[HSE06] Au3In3BiSb2 [P3m1], Ga substituting for Au (next to 4 In and 4 Sb), 1 in 12 (remark: doubtful): electronic density of states near the Fermi level (within about 0.4 eV) = 0.364 states/eV per atom
[r2SCAN-L] tetragonal AuCu2Zn [#139] (remark: doubtful: it includes the strain energy of another functional's geometry): formation enthalpy = -0.1 eV/atom